| formula | case | functional | remark | valence-band maximum relative to that of the wurtzite phase, aligned at the anions [eV] | lowest unoccupied level relative to that of the wurtzite phase, aligned at the anions [eV] |
|---|---|---|---|---|---|
| BeO:Mg (8.33 cat%), layered hexagonal structure with the layers fixed flat | fully relaxed, single Be$_{44}$Mg$_{4}$O$_{48}$ SQS | HSE06 on r2SCAN+rVV10 geometries | not checked against measurements | 0.11 | -1.26 |
| layered hexagonal (held flat) Al0.75Sc0.25N with compensating vacancies on 2.08% of the cation sites and compensating vacancies on 2.08% of the N sites | stress-free, one quasi-random Al35Sc12N47 cell | HSE06 on r2SCAN+rVV10 geometries | not checked against measurements | 0.35 | 0.41 |
| rock salt GaN with Ca on 25% of the cation sites and Sn on 25% of the cation sites | stress-free, one quasi-random Ga24Ca12Sn12N48 cell | HSE06 on r2SCAN+rVV10 geometries | not checked against measurements | -0.50 | 0.57 |
| rs-Al$_{0.67}$Sc$_{0.33}$N with 4.17 cation% Mg and 4.17 cation% Si | fully relaxed, single Al$_{28}$Sc$_{16}$Si$_{2}$Mg$_{2}$N$_{48}$ SQS | HSE06 on r2SCAN+rVV10 geometries | not checked against measurements | 1.08 | -0.75 |
| rock salt GaN with Be on 8.33% of the cation sites and Si on 8.33% of the cation sites | stress-free, one quasi-random Ga40Be4Si4N48 cell | HSE06 on r2SCAN+rVV10 geometries | not checked against measurements | -0.06 | -1.09 |
| zinc blende AlN with Be on 25% of the cation sites and Ti on 25% of the cation sites | stress-free, one quasi-random Al24Be12Ti12N48 cell | HSE06 on r2SCAN+rVV10 geometries | not checked against measurements | -0.27 | -0.45 |
| sphalerite-type GaN with Sr and Ge occupying 16.7% and 16.7% of the cation sublattice, respectively | fully relaxed, single Ga$_{32}$Sr$_{8}$Ge$_{8}$N$_{48}$ SQS | HSE06 on r2SCAN+rVV10 geometries | not checked against measurements | 0.08 | -0.06 |
| rs-AlN with 8.33 cation% B and 8.33 cation% Gd | fully relaxed, single Al$_{40}$B$_{4}$Gd$_{4}$N$_{48}$ SQS | HSE06 on r2SCAN+rVV10 geometries | not checked against measurements; 4f levels left out | 0.38 | -0.26 |
| ZnS:Ca (25 cat%), layered hexagonal structure with the layers fixed flat | fully relaxed, single Zn$_{36}$Ca$_{12}$S$_{48}$ SQS | HSE06 on r2SCAN+rVV10 geometries | not checked against measurements | 0.35 | -0.28 |
| rock salt Zn0.67Mg0.33O with Ca on 8.33% of the cation sites | stress-free, one quasi-random Zn28Mg16Ca4O48 cell | HSE06 on r2SCAN+rVV10 geometries | not checked against measurements | 0.39 | 0.57 |
| rock salt GaN with Be on 8.33% of the cation sites and Hf on 8.33% of the cation sites | stress-free, one quasi-random Ga40Be4Hf4N48 cell | HSE06 on r2SCAN+rVV10 geometries | not checked against measurements | 0.05 | -0.66 |